Crystal, Method, Lattice constant a [Å], observed
C15 GdPt2, DFT-LDA, 7.559, a = 7.577 Å (C15 Cu2Mg type)